First-principles data

* HfSiC2 (P3m1): DFT-PBEsol frequency of the lowest Γ-point optical mode (negative values denote imaginary frequencies) 159.4 cm^-1, directionally averaged lattice thermal conductivity κ_L at room temperature 41.84 W/(m·K), κ_ph(300 K) perpendicular to the c axis 48.41 W/(m·K), phonon thermal conductivity along the c-axis at room temperature 28.71 W/(m·K), directionally averaged lattice thermal conductivity at room temperature without isotope scattering 42.95 W/(m·K), orientationally averaged electronic relative permittivity ε_r,∞ 11.97